First-principles data

1. third transition state in the aqueous cleavage of the Zr-O bond of ZrF3-OSi(OH)3 (a cluster model of a silicate of Zr) by HF with H3O⁺, 3 further explicit waters, etchant at 1 mol/L, its parts already together, a path on which the metal first binds the new group; at this point: H transfer: ωB97M-V/SMD//B3LYP-D4 Wiberg index of the scissile Zr–O bond to the leaving group 0.40, intrinsic atomic orbital partial charge on the central zirconium atom 1.92 e, charge of the departing O atom in the intrinsic atomic orbital basis -0.94 e